Calculated properties

crystal & space group & case & functional & result & expt. \\
\hline
O$_{12}$Pb$_3$W$_2$Zn$_3$ & Ia$\bar{3}$d & - & r2SCAN+U & ρ 8.53 g/cm³; E$_{hull}$ (compound itself excluded from the hull) 17 meV per atom & - \\
AsCdGaTe & R3m & - & HSE06 & ρ 5.60 g/cm³; E$_{hull}$ (compound itself excluded from the hull) 133 meV per atom & - \\
Ca2TiO3 & Immm & - & r²SCAN & ρ 3.67 g/cm³; E$_{hull}$ (compound itself excluded from the hull) 82 meV per atom; atomisation energy per atom 5.89 eV per atom; DOS at the Fermi level 0.10 per eV per atom & - \\
antimony tribromide (SbBr$_3$) & Pnma & - & r2SCAN+rVV10 & ρ 4.51 g/cm³; E$_{hull}$ (compound itself excluded from the hull) 7 meV per atom; atomisation energy per atom 2.47 eV per atom & SbBr3 (alpha, P212121): density = 4.36 g/cm³ (calculated from X-ray cell); SbBr3 (phase not stated): cohesive energy = 2.25 eV per atom (heats of formation) \\
C$_3$ScW$_2$ & P6$_3$/mmc & - & PBEsol & ρ 11.68 g/cm³; E$_{hull}$ (compound itself excluded from the hull) 7 meV per atom; DOS at the Fermi level 0.38 per eV per atom & - \\
Sn2SbAs & R-3m & - & r²SCAN & ρ 6.85 g/cm³; E$_{hull}$ (compound itself excluded from the hull) 57 meV per atom; atomisation energy per atom 2.98 eV per atom; DOS at the Fermi level 0.33 per eV per atom & - \\
C$_6$TiV$_5$ & C2/m & - & r²SCAN & ρ 5.71 g/cm³; E$_{hull}$ (compound itself excluded from the hull) 60 meV per atom; atomisation energy per atom 6.75 eV per atom; DOS at the Fermi level 0.51 per eV per atom & - \\
Li3Y2GaN4 & P-3m1 & - & r²SCAN & ρ 4.72 g/cm³; atomisation energy per atom 4.62 eV per atom & - \\
monoclinic NiP2 & C2/c & - & r²SCAN & ρ 4.55 g/cm³; E$_{hull}$ (compound itself excluded from the hull) 20 meV per atom; atomisation energy per atom 4.22 eV per atom & density = 4.62 g/cm³ \\
Cs$_2$GeHgTe$_4$ & C2/c & - & r2SCAN+rVV10 & ρ 5.27 g/cm³; E$_{hull}$ (compound itself excluded from the hull) 4 meV per atom; atomisation energy per atom 2.71 eV per atom & - \\
Sc2SeS & P-6m2 & - & r²SCAN & ρ 4.32 g/cm³; E$_{hull}$ (compound itself excluded from the hull) 92 meV per atom; atomisation energy per atom 5.31 eV per atom; DOS at the Fermi level 0.54 per eV per atom & - \\
Sn4Te3 & R-3m & - & rev-vdW-DF2 & ρ 6.52 g/cm³; E$_{hull}$ (compound itself excluded from the hull) 100 meV per atom; DOS at the Fermi level 0.47 per eV per atom & - \\
AgAuNa$_2$Se$_2$ & C2/m & - & r²SCAN & ρ 5.29 g/cm³; E$_{hull}$ (compound itself excluded from the hull) 37 meV per atom; atomisation energy per atom 2.95 eV per atom & - \\
BiCdTeI3 & P3m1 & - & r²SCAN & ρ 5.80 g/cm³; atomisation energy per atom 2.14 eV per atom & - \\
ZnSi2O5 & Cccm & no spin & r2SCAN+U & ρ 2.89 g/cm³ & - \\
Hf$_2$S$_7$Sr$_3$ & Pnma & nonmagnetic calculation & r2SCAN+rVV10 & ρ 4.74 g/cm³; atomisation energy per atom 5.54 eV per atom & - \\